Calculated properties

Within PBEsol, Co5Pd4 (I4/mmm) (remark: doubtful: two programs disagree under PBEsol) is found to have an extinction coefficient κ (λ = 589 nm) of 4.643.
orthorhombic NbTi2N3 (Immm, No. 71) (ε_biax = -1% in the (010) plane) was studied in PBEsol, where its DOS near EF (about ±0.2 eV) equals 0.415 states/eV per atom, its E(ε) − E(0) equals 4.988 meV/atom and its mean in-plane stress σ∥ (positive = tensile) equals -8.166 GPa.
Pb4Sn2Se5Te (P3m1) (at 8 GPa) was studied in PBEsol, where its cell volume per atom equals 25.3 Å³/atom.
Within SevenNet-0 (machine-learned potential), tetragonal PdAu3 (I4/mmm, No. 139) is found to have a GH of 20.32 GPa, a VRH Young's modulus of 58.21 GPa, a c11 of 161.2 GPa, a c12 of 132.3 GPa, a c13 of 134.7 GPa and a c33 of 161.3 GPa.
Within MGGAC, orthorhombic IrBaO2 (Cmcm, No. 63) (ε_biax = +2% in the (010) plane) is found to have a DOS near EF (about ±0.2 eV) of 0.419 states/eV per atom.
Within r2SCAN, TaNbWMo (F-43m) is found to have an a-axis length of 6.444 Å, a mass density of 13.74 g/cm^3 and a ⟨dNN⟩ of 2.791 Å. As measured, TaNbWMo (bcc, Im-3m) has a density of 13.75 g/cm³ (as-cast, near-equiatomic).
Within PBEsol, Pd6Au5Cd (P2/m) is found to have a ΔEf of -0.16 eV/atom.
Within TASK, MgCdZn2O4 (Pmm2) is found to have an electron band mass of 0.29 mₑ.
Within HSE06, rhombohedral GaIn3Ge4O14 (R-3m, No. 166) is found to have a cell volume per atom of 10.2 Å³/atom.
YFe4Cu3O12 (Im-3) (spins tetrahedral) was studied in PBEsol, where its magnetic moment per atom equals 0.00 μB/atom.
monoclinic BiLa4SbSe2 (P2/m, No. 10) was studied in HSE06, where its cell volume per atom equals 31.8 Å³/atom.
Within PBEsol, LaAlTeSe (Pm) is found to have a calculated min. direct gap of 0.636 eV.